Within r2SCAN, Ca₂Rh₂Hg [Immm] is found to have a density ρ of 7.528 g/cc, an average nearest-neighbor distance of 2.737 Å, an a of 4.448 Å, a length of lattice vector b of 5.688 Å, a c of 8.484 Å and a ⟨dNN⟩ (Hg site, 4-fold coordination) of 2.731 Å.